learned potential, on a structure that it relaxed and DFT didn't gives the (103) surface of SrNi2Ge2 (I4/mmm) an adsorption energy of C by a learned potential, on a structure that it relaxed and DFT didn't of 2.84 eV, an adsorption energy of CH3 by a learned potential, on a structure that it relaxed and DFT didn't of 0.63 eV and an adsorption energy of C less that of CH3 by a learned potential, on a structure that it relaxed and DFT didn't of 2.21 eV.